Simulation summary

Calculations on O on N's site in a stack of monoclinic HfO$_{2}$(001) between TaN(001) electrodes (outermost electrode layer at interface 1, site coordinated by 5 Ta, 7.5×10¹³ cm⁻²) with DFT (PBEsol) (remark: one site in one model) yield a net Bader charge of the O atom of -1.31 e. With LAK, we obtain for O on N's site in a stack of orthorhombic Hf0.5Zr0.5O2 between TiN(111) electrodes (3.5 Å inside the electrode from interface 1, at a site bonded to 6 Ti, 6.3×10¹³ per cm²) (remark: one site in one model) a net Bader charge of the O atom of -1.47 e. With HSE06 hybrid DFT, we obtain for interstitial O in a stack of monoclinic HfO$_{2}$(010) sandwiched between TiN(001) electrodes (within the electrode, d = 2.3 Å from interface 1, 9.4×10¹³ cm^-2) (remark: one site in one model; the defect moves or rebonds away from this site) a net Bader charge of the O atom of -1.43 e. With DFT (PBEsol), we obtain for O on N's site in a stack of amorphous HfO2 and amorphous SiO2 between TiN(001) electrodes with 1.7 more O per nm² (in the electrode's outer plane at interface 1 (with the amorphous HfO2), at a site bonded to 5 Ti, 8.6×10¹³ per cm²) (remark: one site in one model) a net Bader charge of the O atom of -1.32 e. With LAK, we obtain for interstitial O in a stack of amorphous Ta2O5 between TiN(001) electrodes (2.2 Å inside the electrode from interface 1, 8.6×10¹³ per cm²) (remark: one site in one model; the defect moves or rebonds away from this site) a net Bader charge of the O atom of -1.45 e. Calculations on an interstitial oxygen atom (O$_{\mathrm{i}}$) in FeSi-type RuSi with r2SCAN meta-GGA yield a net atomic charge of O from Bader analysis, defect charge state 0 of -1.53 e. Calculations on an extra O atom at an interstitial site in a stack of monoclinic HfO$_{2}$(001) between TaC(001) electrodes (within the electrode, d = 3.9 Å from interface 2, 7.5×10¹³ cm^-2) with DFT (PBEsol) (remark: one site in one model) yield a net Bader charge of the O atom of -1.26 e.